HSE06 run on monoclinic Al2Ga7InAs2Sb8 (No. 6) (remark: doubtful: it includes the strain energy of another functional's geometry) finished: energy of mixing from In4AlAsSb4 and Ga4AlAsSb4 in the R3m structure = 9.815 meV/atom